formula; space group; system; functional; result
CaFe2Si2; I4/mmm, #139; uniaxially strained by -1% along [001]; SOGGA11; mean atomic volume 16.3 Å^3/atom
Hg3SbI3; Pm, #6; -; DFT-PBEsol; mean atomic volume 37.7 Å^3/atom
ordered ScP0.8Sb0.2; R-3m, #166; -; SevenNet-l3i5 (machine-learned potential); lowest ω_opt(Γ) (< 0 if imaginary) 58.29 cm^-1
GaBPAs; Pmm2; -; evGW0@r²SCAN; computed Eg 0.99 eV
Na2ThP2; P-3m1, #164; -; DFT-PBEsol; "lowest ω_opt(Γ) (< 0 if imaginary) 124.7 cm^-1; direction-averaged optical dielectric constant 9.734; directionally averaged long-wavelength refractive index 3.120"
LaPdGa2; Cmcm, #63; -; PET-MAD-S 1.6 (machine-learned potential); "GH 19.42 GPa; E_VRH 53.38 GPa; VRH Poisson's ratio 0.374; longitudinal sound speed in the polycrystalline material 3.597 km s⁻¹; polycrystalline shear wave velocity 1.612 km s⁻¹; elastic Debye temperature θD 195.1 K"
MgHg3S2Se2; R3m; -; SCAN+rVV10; formation energy from the elements -0.52 eV per atom
Nb3Mo5; Imm2, #44; -; PET-OMAD-S (machine-learned potential); mean atomic volume 16.1 Å^3/atom
Pb3TaTi2O9; P-3m1, #164; -; DFT-PBEsol; mean atomic volume 12.5 Å^3/atom
Pb3Hg2S5; C2/m, #12; -; DFT-HSE06; mean atomic volume 25.2 Å^3/atom
HfTaSe3Te; Pm, #6; -; DFT-HSE06; computed Eg 0.00 eV
BeAs2; C2/c, #15; +1.6% (001) biaxial strain, out-of-plane dimension fixed; LAK; mh* (harmonic average over directions) 0.221 m0